First-principles data

At the r2SCAN level, an In atom (bonded to 6 O; 3.40 Å from the defect) at an O vacancy holding two H (charge 0; as two H on metals; the missing O was bonded to 2 In and 1 Zn; nearest metals In at 2.1 Å, In at 2.1 Å, Zn at 2.2 Å, In at 3.2 Å and Zn at 3.2 Å) in amorphous 5:1:3 indium-gallium-zinc oxide (remark: such values missed their lab check, which had only other elements; a learned potential made the glass; the sign means little, as η is near 1) shows a QCC C_Q for In-115 of -142 MHz and an EFG tensor asymmetry of 0.97. According to r2SCAN-D4/SMD//B3LYP-D4, the reaction of H3O⁺(aq) with the SiGe model cluster Si(GeH3)(OH)2-GeH3 that hydrolyzes the Si–Ge bond (direct reaction in 1 M etchant without forming an adduct, 3 extra explicit solvent waters) (remark: this method missed its lab check; probably too high, as the hydronium must stay beside the bond; ωB97M-V's barriers for Ge and SiGe are far above those from measured etch rates) has a free energy of activation ΔG_act (25 °C, max. rise from reactants or any prior minimum) of 117.2 kJ/mol and a lg(k/s⁻¹) per bond from Eyring theory at 25 °C and c(etchant) = 1 mol/L of -7.7. At the r2SCAN with HSE06 band edges + a hydrogenic model with r2SCAN's band mass level, an Al atom occupying a Mg lattice site in rocksalt MgO (remark: the host's gap may be too narrow; this method missed its lab check) shows a charge-state transition level (+/0) referenced to the VBM of 6.49 eV and a donor ionization energy (+/0) of 0.05 eV. According to scalar-relativistic LDA, a single gas-phase pair of neutral Co and Ru atoms (spin-polarized (unrestricted), lowest state found) (remark: unlike r2SCAN's) has a number of spin-up minus spin-down electrons with the atoms 0.6 Å apart of 1, a number of spin-up minus spin-down electrons with the atoms 0.9 Å apart of 1 and a number of spin-up minus spin-down electrons with the atoms 1.5 Å apart of 1. According to r2SCAN+rVV10, the reaction Si-N + NH3 → Si-NH2 + H-N of one molecule with one Si-N bond in Si3N4 (amorphous) (transition structure for attack on a 1.8 Å bond picked for a low-energy TS, target Si 4-fold coordinated by N, leaving N 3-fold by Si at 114° and 115° to the bond) (remark: a learned potential made the glass; other bonds change too; the attacked bond doesn't fully break) has a net atomic charge on the attacked Si (Bader) of 3.06 e, a QTAIM charge of the leaving N atom of -2.12 e, a Bader charge of the nitrogen from the molecule of -1.54 e and a QTAIM charge of the transferred H atom of 0.50 e. At the harmonic transition-state theory on r2SCAN+rVV10//rev-vdW-DF2 level, Cl loss from TaCl3* to give TaCl2* and Cl* on the N-terminated (10-11) facet of epsilon-TaN (remark: the same calculation in rev-vdW-DF2 missed its lab check on barriers) shows a log10 kf(200 °C) in s⁻¹ of 9.5, a log10 kf(300 °C) in s⁻¹ of 10.0, a log10 kf(400 °C) in s⁻¹ of 10.3, a log10 of the reverse rate constant in s⁻¹ at 300 °C, per site at unit coverages of 5.3 and a base-10 logarithm of the reactive sticking coefficient at 300 °C of 0.0. According to ωB97X-D3(BJ), gaseous Ru(EtCp)(dmpd) (name: (2,4-dimethylpentadienyl)(ethylcyclopentadienyl)ruthenium (DER)) has a ZPE correction of 8.311 eV. According to rev-vdW-DF2, Ni(tmeda)Cl2 adsorbed on Al/Ni-terminated NiAl(110) precovered with 6.1 Cl per nm² (1.64 nm² cell, tmeda: tetramethylethylenediamine) (remark: the search may have missed a lower arrangement of the layer) has an adsorbate net charge from Bader charge analysis of -0.40 e, a ΔWF on adsorption of -1.64 eV and a highest adsorbate normal-mode frequency (harmonic approximation) of 3075 cm^-1.